Simulation summary

With revPBE+D3(BJ), we obtain for HgPbS2 (R-3m) (remark: doubtful: so small a gap may close between the k-points) a calculated band gap of 0.03 eV. With PBE, we obtain for ordered ZrGe0.75Sn0.25 (P3m1) (under biaxial strain of +2.4% in the (0001) plane, other dimensions fixed) a calculated band gap of 0.00 eV.